Computed values

compound; symmetry; case; method; result
MgCuP; #194; Au replacing Mg (AuMg), 1 out of 24; rVV10; electronic density of states near the Fermi level (within about 0.4 eV) 0.116 states/eV per atom
Mn₃Fe₄; #139; -; r2SCAN; cell volume per atom 11.3 Å^3/atom